According to GGA-PBEsol, substitutional H at the O site in an amorphous Al2O3 stack between Mo(110) electrodes with 6.2 extra O/nm² (at interface 1, 1.0 Å away from the last atomic plane of the electrode, bonded to 1×Al and 3×Mo, 8.9×10¹³ cm⁻²) (remark: one site in one model; not checked against measurements) has an E^f at EF of the metal electrode, vs. H2 and O2 molecules of 3.24 eV. According to r2SCAN + defect scattering theory, the Pt_{Ru} defect in ruthenium (P63/mmc) has an isotropic average of the dilute-limit defect resistivity per at.% of 1.24 μΩ cm per at.%, a Δρ0,a/c in the dilute limit of 1.35 μΩ cm per at.% and an out-of-plane (c-axis) residual resistivity per at.%, dilute limit of 1.00 μΩ cm per at.%. According to HSE06 + transition-state theory with a kT/h prefactor, a three-coordinate Ge site (all three neighbors Si) close to the interface in SiO2-covered unstrained Si0.75Ge0.25(001) (0.5 Å into the Si0.75Ge0.25 from interface 2, total charge 0, reaction: Ge• + H2 → Ge-H + H) (remark: one path at one site in one model; the released atom ends up bonded, not free; the reactants have a lower arrangement; this method missed its lab check) has a log10(kf/s⁻¹) with zero-point energy correction at 125 °C of 10.4 and a log10(kf/s⁻¹) with zero-point energy correction at 400 °C of 11.7. According to HSE06 on r2SCAN geometries, an O atom (bonded to 1 In and 3 Zn; 2.70 Å from the defect) at an O vacancy holding one H (charge +1; as H on metal; the missing O was bonded to 3 In and 1 Zn; nearest metals Zn at 2.0 Å, In at 2.1 Å, In at 2.2 Å, In at 2.7 Å and Zn at 2.8 Å) in amorphous ternary oxide containing indium and zinc in a mole ratio of 1 to 3 (remark: such values missed their lab check; a learned potential made the glass; the sign means little, as η is near 1) has a ¹⁷O C_Q of 2.69 MHz.